amorphous 1:3:2 indium-gallium-zinc oxide, Zn atom (neighbours O at 2.01, 2.04, 2.10, 2.10 and 2.19 Å; nearest metal Zn at 3.01 Å), defect-free, quenched sample 5
functional: HSE06 ΔSCF on r²SCAN geometries
remark: not checked against measurements; a learned potential made the glass
Zn 2p XPS binding energy shift vs. the mean over Zn atoms in the defect-free film: -0.08 eV

amorphous InGaZnO4 of low density (5.53 g/cm³), Zn atom (neighbours O at 1.82, 1.84 and 2.01 Å; nearest metal Zn at 2.90 Å; 2.44 Å from the defect) at an O vacancy (charge +2; the missing O was bonded to 2 Ga and 2 Zn; nearest metals Zn at 2.1 Å, Ga at 2.3 Å, Ga at 2.4 Å, Zn at 2.4 Å and Ga at 2.9 Å)
functional: r²SCAN ΔSCF
remark: not checked against measurements; a learned potential made the glass; without the cell's charged background, about 0.2 eV higher per unit of positive charge
Zn 2p XPS binding energy shift vs. the mean over Zn atoms in the defect-free film: 0.64 eV